First-principles data

At the GGA-PBEsol level, SiGe<sub>3</sub>O<sub>8</sub> in P-4m2 (remark: doubtful: the cell and its end members may not have kept one structure) shows a ΔE<sub>mix</sub> vs. Fd-3m SiO<sub>2</sub> and Fd-3m GeO<sub>2</sub> of 5.436 meV atom⁻¹.